Computed values

Within HSE06, cubic BaFeO3 (+2.4% [001] uniaxial strain) is found to have an electronic density of states near the Fermi level (within about 0.2 eV) of 0.075 states/eV per atom, a spin polarisation in the vicinity of the Fermi level of 99.95 % and a maximum spin magnetic moment on a single atom of 3.758 μB. Within r2SCAN, hexagonal CoAl6Ge2 (space group P-6) is found to have an electronic density of states near the Fermi level (within about 0.2 eV) of 0.274 states/eV per atom. monoclinic Ca3Ga4Si2 (space group C2/m) (-2% [100] uniaxial strain) was studied in GAM, where its electronic density of states near the Fermi level (within about 0.2 eV) equals 0.328 states/eV per atom. Within r2SCAN, rhombohedral Zr2V2C3N (space group R-3m) (in the Ti2V2C3N lattice) is found to have an electronic density of states near the Fermi level (within about 0.2 eV) of 0.366 states/eV per atom, a G_Hill of 233.4 GPa, a Young's modulus (Voigt–Reuss–Hill average) of 599.2 GPa, an elastic stiffness constant C11 of 744.7 GPa, an elastic stiffness constant C12 of 239.8 GPa and an elastic stiffness constant C13 of 379.4 GPa. Within LDA, hexagonal UAs (uranium monoarsenide) (space group P6_3/mmc) (initial structure: NiAs type) is found to have an electronic density of states near the Fermi level (within about 0.2 eV) of 2.322 states/eV per atom, an avg. Fermi velocity vF of 1.159 10⁵ m/s, a spin polarisation in the vicinity of the Fermi level of 62.65 %, a G_Hill of 44.81 GPa, a Young's modulus (Voigt–Reuss–Hill average) of 115.8 GPa and a maximum spin magnetic moment on a single atom of 1.886 μB. Experiment gives UAs (phase not stated) an ordered moment of 2.2 μB (for U, 4 K, neutron diffraction). CsCl-type CoSi (space group Pm-3m) (+1.6% uniaxial strain along [001], other dimensions held) was studied in GW (G0W0 from PBEsol), where its electronic density of states near the Fermi level (within about 0.2 eV) equals 0.795 states/eV per atom and its spin polarisation in the vicinity of the Fermi level equals -56.45 %. orthorhombic Sr2Pd2Ag (space group Immm) was studied in SG4, where its electronic density of states near the Fermi level (within about 0.2 eV) equals 0.342 states/eV per atom. Within LDA (VWN), tetragonal Hf2CrRh (space group P4/mmm) is found to have an electronic density of states near the Fermi level (within about 0.2 eV) of 0.850 states/eV per atom, an avg. Fermi velocity vF of 2.949 10⁵ m/s and a maximum spin magnetic moment on a single atom of 0.000 μB.